First-principles data

At the r2SCAN+rVV10 shifted to the HSE06 gap level, TlLaS2 (R-3m) shows a refractive index at 589 nm (across c) of 2.70 and a refractive index at 589 nm (along c) of 2.71.
According to r2SCAN+rVV10, Rb2S2TeZr (Cmcm) has a nearest neighbours (Zr–S) of 2.52 Å, a nearest neighbours (Zr–Te) of 2.71 Å and a nearest neighbours (Rb–S) of 3.36 Å.
At the r2SCAN+U level, Ni5O8 (R-3m) shows an elastic constant (C11) of 328 GPa, an elastic constant (C12) of 98.5 GPa, an elastic constant (C13) of 62.3 GPa, an elastic constant (C33) of 162 GPa, an elastic constant (C44) of 47.5 GPa and an elastic constant (C14) of -2.9 GPa.
According to r²SCAN, NaLiPtF6 (P-31c) has a cohesive energy with spin-orbit coupling of 3.75 eV/atom.